{"compound": "GeSiO₄", "space_group": "I4₁md", "system": "-3% biaxial strain in the (001) plane", "method": "PBEsol", "frequency of the lowest Γ-point optical mode (negative values denote imaginary frequencies) [cm⁻¹]": 170.2, "one-third of the trace of the high-frequency dielectric tensor": 3.871, "directionally averaged long-wavelength refractive index": 1.968, "optical anisotropy Δn (n_e − n_o)": 0.090}
{"compound": "Cs₂KHS₂O₈", "space_group": "C2/m", "system": "on the lattice of Cs2KHSe2O8", "method": "r2SCAN+D3(BJ)-ATM", "m_e* [m₀]": 0.50}
{"compound": "CBrN", "space_group": "Pmmn", "method": "HSE06+D3", "maximum first-shell bond length around nitrogen [Å]": 1.157}
{"compound": "CaRhSe₃", "space_group": "Cmcm", "method": "r2SCAN-L", "N(E) within ~0.2 eV of E_F [states/eV per atom]": 0.550}
{"compound": "C₄H₂₀B₄Cl₂N₂O₆", "space_group": "P1̄", "method": "PET-OMat-S+D3(BJ) (machine-learned potential)", "mean atomic volume [Å^3/atom]": 9.5}
{"compound": "Cd₃BeSeTe₃", "space_group": "P3m1", "method": "PBEsol+D3(BJ)", "remark": "doubtful: it includes the strain energy of another functional's geometry", "formation energy per atom [eV/atom]": -0.25}
{"compound": "LaAlF₆", "space_group": "Fm3̄m", "method": "EV93", "remark": "doubtful", "harmonic mean of the directional hole effective masses [m₀]": 5.827}
{"compound": "AgCu₃Sn₃", "space_group": "I4mm", "method": "PBEsol", "remark": "doubtful: the k-mesh, or the interpolation on it, may be too coarse", "a-axis lattice constant [Å]": 3.199, "c-axis length [Å]": 24.60}
{"compound": "Mg₂HfZrN₄", "space_group": "P2/m", "system": "+2% biaxial strain in the (001) plane, other dimensions held", "method": "r2SCAN", "remark": "doubtful", "m_e* [m₀]": 0.39}
{"compound": "NaCu2InTiSe4", "space_group": "P-42m", "system": "on the lattice of Cu2AgInTiSe4", "method": "DSH", "calculated minimum direct energy gap [eV]": 2.277}
{"compound": "ZnGeO3", "space_group": "P21/m", "method": "rev-vdW-DF2", "m_e* [m₀]": 0.29}
{"compound": "Cd3PbSe4", "space_group": "Pm-3m", "method": "PET-MAD-S 1.6 (machine-learned potential)", "formation energy per atom [eV/atom]": -0.62}